Simulation summary

| compound | space group | system | experimental value | functional | remark | result |
|---|---|---|---|---|---|---|
| a-InGaZnO4 model prepared by cooling at 3 K/ps | - | Ga atom (bonded to 4 O; 3.78 Å from the defect) at interstitial H (charge -1; as H on metal; nearest metals Zn at 1.6 Å, In at 1.8 Å, In at 3.4 Å, In at 3.4 Å and Zn at 3.4 Å) | - | r2SCAN | such values missed their lab check; a learned potential made the glass; usually not the lowest form at this charge; includes a lasting rearrangement of the glass | nuclear quadrupole coupling constant C_Q of ⁷¹Ga 8.4 MHz; EFG asymmetry parameter η 0.50 |
| diamond-cubic Ge | - | Au in an interstitial position, defect charge of +1 | - | r2SCAN | rough, as an atom is too loosely held to be harmonic | on-site force constant of Au along the softest direction 1.4 eV/Å²; Au self-force constant in the principal direction of intermediate stiffness 8.4 eV/Å²; on-site spring constant k_max of gold in the direction of greatest stiffness 8.4 eV/Å² |
| amorphous HfO2 layer between (001)-oriented TiN electrodes | - | added Al atom (bonded to 5 O at 1.84 to 1.92 Å; 2.6 Å into the amorphous HfO2 from the electrode's outer plane) at Al on N's site (2.6 Å into the amorphous HfO2 from the electrode's outer plane) in a stack | - | r2SCAN | one small model of the interface; the stack has a lower, rebuilt form; includes a wider rearrangement of the stack; atoms move off their sites | ground-state net Bader charge on the aluminum atom 2.50 e; on-site electron population difference, core-hole state minus ground state, in bands within ~1 eV of EF 0.10 |
| gaseous HfCp(OMe)3 | - | name: (cyclopentadienyl)trimethoxohafnium | - | PBE0-D3(BJ)//ωB97X-D3(BJ) | not checked against measurements | vertical ionisation energy (VIE) 8.47 eV; adiabatic ionization energy 7.94 eV |
| CH3 adsorbate on Ir(211) | - | - | - | rev-vdW-DF2 | - | ΔE_ZPE,ads 0.11 eV; Bader net charge Q_ads -0.15 e; adsorbate-induced work function change, one adsorbate per 1.09 nm² -0.36 eV; wavenumber of the stiffest harmonic adsorbate mode 3028 cm-1 |
| MoAl5 | P6322, No. 182 | structure optimized with r2SCAN | - | r2SCAN + SOC + Boltzmann transport with a constant mean free path | the same calculation in r2SCAN missed its lab check | apparent carrier conc. n_Hall at 295 K (from magnitude of avg. RH) 1.53 ×10²² cm⁻³; 295 K Hall mobility per nm of MFP 1.61 cm²/Vs |
| clean (100)-oriented TiN surface | - | C atom (bonded to 3 H and C; 2.8 Å above the adsorbate-free surface's top heavy atom; one of 2 alike) of intact adsorbed tBuCOOH, adsorbate coverage of 0.86 per nm² | - | PBEsol ΔSCF on r2SCAN+rVV10 geometries | not checked against measurements; at best metastable, as a reacted form is lower; the hole is probably overscreened in this small cell | core-level C 1s binding-energy shift (relative to C bonded to 3 H and C in gaseous tBuCOOH, after adding the adsorbate-free surface's work function) -2.09 eV |
| 4H-SiC | - | H-Ga pair (H_i–Ga_Si), 4H, q = 0, C1 defect symmetry | - | r2SCAN | - | d(H–C) at the defect 1.098 Å; net spin magnetic moment 0 μ_B |
| CsCl-type IrAl(110) with one adsorbed O atom per cell | - | 101 Å² surface cell | - | PBEsol + SOC + Boltzmann transport | the same calculation in r2SCAN missed its lab check on pure metals; a wider cell would probably scatter more | fraction of drift momentum lost in surface scattering, 1 - p (0 if specular) 0.266; resistivity increase due to surface scattering times film thickness, per surface, for thick films, averaged over the direction of current flow 11.55 μΩ cm nm; Δρ·d per surface, thick-film limit, I ∥ [001] 6.32 μΩ cm nm; Δρ·d per surface, thick-film limit, I ∥ [1-10] 16.64 μΩ cm nm; cross section for diffuse scattering per defect 7.3 Å²; defect-induced increase in the resistivity-thickness product, scaled to a defect density of 1 nm⁻² 3.18 μΩ cm nm |
| monoclinic HfO2 | P21/c | Sn on Hf's site, charge -1, spin 1/2, about C1 symmetry | - | PBEsol on HSE06 geometries | this charge is never the stable one | total net spin on hafnium atoms 0.12 electrons; total net spin on oxygen atoms 0.53 electrons; total net spin on tin atoms 0.36 electrons |
| wurtzite-type Al0.67Sc0.33N with magnesium substituted on 4.17% and titanium on 4.17% of the cation sites | - | fully relaxed, single Al28Sc16Ti2Mg2N48 SQS | - | r2SCAN+rVV10 | - | unit-cell volume per cation site 23.31 Å³; lattice constant ratio (c/a) 1.517; u_avg (wurtzite internal parameter) 0.3976 |
| gas-phase dissociative ionization e⁻ + Ru(EtCp)Et(CO) → Ru(EtCp)(CO) + C2H5⁺ + 2 e⁻ | - | - | - | r2SCAN-D4//ωB97X-D3(BJ) | not checked against measurements | thermodynamic energy threshold E_thr at 0 K 11.11 eV |
| MgCp2 adsorbed on a free monolayer of WSe2 | - | coverage 0.66 per nm², intact | - | ωB97M-V//r2SCAN+rVV10 | not checked against measurements | electronic adsorption energy ΔE_ads, exothermic negative -0.62 eV |
| gas-phase reaction HfCl4 + SiH(OSiH3)3 → Hf(Si(OSiH3)3)Cl3 + HCl | - | second reactant: a molecular model of a hydride; surface modeled: silica | - | PW6B95-D3(BJ)//ωB97X-D3(BJ) | not checked against measurements; the new group bends back onto the metal, which a surface may not allow | enthalpy of reaction at 298 K 212.6 kJ/mol |
| amorphous GaZnO_x (Ga/Zn = 2/1) | - | Zn atom (bonded to 5 O; 2.85 Å from the defect) at interstitial H (charge +1; as a hydroxyl; nearest metals Ga at 2.4 Å, Ga at 2.5 Å, Zn at 2.8 Å, Zn at 2.9 Å and Zn at 3.3 Å) | - | r2SCAN | such values missed their lab check; a learned potential made the glass; includes a lasting rearrangement of the glass | ⁶⁷Zn C_Q 18.0 MHz; EFG asymmetry parameter η 0.30 |
| adsorbate-free Ru (0001) facet | - | Mo atom (bonded to 5 Cl, and to 3 Ru of the surface) of intact adsorbed MoCl5, adsorbate coverage of 0.99 per nm² | - | RPBE ΔSCF on r2SCAN+rVV10 geometries | not checked against measurements; about the mean of a spin-split line; less sure for a transition metal in a compound | Mo 3d5/2 core-level shift vs. Mo bonded to 6 C in gaseous molybdenum hexacarbonyl (adsorbate-free surface work function added) -1.50 eV |
| isolated neutral He–Os atom pair | - | unrestricted formalism, lowest electronic state obtained | - | scalar-relativistic r2SCAN | spin-contaminated, so the true ground state's may differ | excess of α over β electrons at an interatomic distance of 1.6 Å 2 |
| single F atom adsorbed on free-standing puckered SnS monolayer | - | - | - | rev-vdW-DF2 | - | stable charge state at midgap Fermi level -1 e |
| SiCl2CH2CHCH2* → CH2CHCH2* + SiCl2* on Ni-terminated δ-Ni2Si(100) (lattice parameters b < a < c) | - | - | - | optB88-vdW//rev-vdW-DF2 | the same calculation in rev-vdW-DF2 missed its lab check | activation barrier relative to the adsorbed reactant 0.97 eV |
| the reaction MoO2Cl2* → MoO2Cl* + Cl* on Si-terminated tetragonal MoSi2(112) precovered with 16.9 Si per nm² | - | 1.24 nm² cell | - | RPBE//rev-vdW-DF2 | the layer has a lower arrangement that the search missed; the surface itself rearranges; counts from the reactant's rearranged layer | transition-state energy relative to the gas-phase reactant -0.68 eV; transition-state energy relative to that on the clean surface, both referenced to the gas phase 0.52 eV |
| electron-induced loss of a singly charged hydrogen cation from gas-phase ZrH2F2 leaving neutral ZrHF2 and 2 free electrons | - | - | - | B2GP-PLYP-D3(BJ)//ωB97X-D3(BJ) | not checked against measurements | thermodynamic energy threshold E_thr at 0 K 16.63 eV |
| gaseous MoCpH(CO)⁻ | - | doublet, anion of: carbonyl(cyclopentadienyl)hydridomolybdenum | - | B2GP-PLYP-D3(BJ)//ωB97X-D3(BJ) | a ground state's spin is unsure | electronic energy of the quartet relative to the doublet 0.37 eV |
| gaseous BMe2(NCMe) | - | name: (acetonitrile)dimethylboron | - | ωB97M-V//ωB97X-D3(BJ) | not checked against measurements | adiabatic electron affinity EA_ad 0.83 eV |
| Gd-doped layered hexagonal GaN (16.7% of cation sites, layers held flat) | - | lattice-matched in plane to wurtzite (0001), biaxially strained by +1%, one SQS supercell (Ga40Gd8N48) | - | r2SCAN+rVV10 | - | unit-cell volume per cation site 24.28 Å³; lattice constant ratio (c/a) 1.528; in-plane film stress, averaged over the two in-plane directions (tensile > 0) -10.6 GPa |
| bare Cu(100) | - | ordered monolayer of the phosphonic acid C12H27O3P (R-PO(OH)2 → RPO3* + H2, R = dodecyl), 5.26 molecules per nm², 2 per cell | - | rev-vdW-DF2 | this kind of calculation missed its lab check | adlayer thickness from the outermost atom of the uncoated surface to that of the adsorbates, disregarding hydrogen 16.0 Å |
| gas-phase dissociation PMe2Ph⁺ → PMePh⁺ + CH3 | - | - | - | ωB97M-V//ωB97X-D3(BJ) | not checked against measurements | energy change on dissociation at 0 K 2.65 eV |
| cyclo[C(CH3)(SiCl2)CHCHCHCH] adsorbed on Si-terminated ZrSi2(021) (axes c < a < b) | - | - | - | r2SCAN+rVV10//rev-vdW-DF2 | the same calculation in rev-vdW-DF2 missed its lab check | formation energy with CH4(g), SiH4(g), HCl(g) and H2(g) as reference species 4.06 eV |
| amorphous In-Ga-Zn-O (In:Ga:Zn = 1:4:1) | - | O atom (neighbours Ga at 1.83 Å (which has 4 O), Ga at 1.87 Å (5 O), In at 2.16 Å (5 O); 3.25 Å from the defect) at an O vacancy (charge +1; the missing O was bonded to 1 Ga and 2 Zn; nearest metals Zn at 1.6 Å, Ga at 2.0 Å, Zn at 2.2 Å, Ga at 3.2 Å and In at 3.6 Å) | - | r2SCAN | a learned potential made the glass; this form is never the stable one in HSE06 | l = 0 component of the spin population in the atom's PAW augmentation sphere 0.003 electrons; p spin population ρp inside the atom's PAW sphere 0.048 electrons |
| 2H-AlN | - | diffusion of interstitial Ga, path: the lowest for long-range travel within one plane, charge +1 | - | HSE06 | not checked against measurements | diffusion barrier 0.37 eV |
| Al(dmap)(CH3)2 adsorbed on Ni(111) | - | dmap: 1-dimethylamino-2-propoxide | - | detailed balance with unit sticking on optB88-vdW//rev-vdW-DF2 | the same calculation in rev-vdW-DF2 missed its lab check on binding energies | log10 k_des(200 °C) in s⁻¹ 3.8; log10 k_des(300 °C) in s⁻¹ 6.2; log10 k_des(400 °C) in s⁻¹ 7.9 |
| gas-phase reaction Si(CH3)3(OCH3) + HOSiH2OSiH2OH → Si(CH3)3(OSiH2OSiH2OH) + CH3OH | - | second reactant: a molecular model of a pair of neighbouring silanols; surface modeled: silica | - | transition-state theory with Eckart tunneling on r2SCAN-D4//ωB97X-D3(BJ) | not checked against measurements; a proton relay through the neighboring OH wasn't searched, and can be far lower | log₁₀ of the rate coefficient in cm³ molecule⁻¹ s⁻¹ at 100 °C in the high-pressure limit -29.3; log₁₀ of the rate coefficient in cm³ molecule⁻¹ s⁻¹ at 200 °C in the high-pressure limit -26.7; log₁₀ of the rate coefficient in cm³ molecule⁻¹ s⁻¹ at 300 °C in the high-pressure limit -25.0; log₁₀ of the rate coefficient in cm³ molecule⁻¹ s⁻¹ at 400 °C in the high-pressure limit -23.7 |
| TiP | P63/mmc, No. 194 | - | a = 3.513, c = 11.75 Å (TiAs type, 298 K) | r2SCAN | - | lattice constant a 3.498 Å; cell length c 11.681 Å |